First-principles data

MgMn2B2 (Cmmm) was studied in PBEsol, where its formation enthalpy equals -0.31 eV/atom.
Within r²SCANh, Sn2Lu2O7 (Fd-3m) is found to have a formation enthalpy of -2.80 eV/atom.
Within PBE, Cu3O4 (P21/c) is found to have a formation enthalpy of -0.48 eV/atom.
Within r2SCAN, AuI2O6 (P21/c) is found to have a formation enthalpy of -0.12 eV/atom.